Ag5Cu2Pd5 (space group C2/m, monoclinic)
functional: DFT (r2SCAN)
ε′(633 nm): -6.6
ε″(633 nm): 16

Ta2RuRh (space group C2/m)
functional: DFT (r2SCAN)
ε′(633 nm): 3.7
ε″(633 nm): 28

Ag2Au10Sr (space group Fmmm, orthorhombic)
functional: DFT (r2SCAN)
ε′(633 nm): -12
ε″(633 nm): 9.0

FeNiSnTi (space group F-43m, cubic)
functional: DFT (r2SCAN)
ε′(633 nm): 10
ε″(633 nm): 19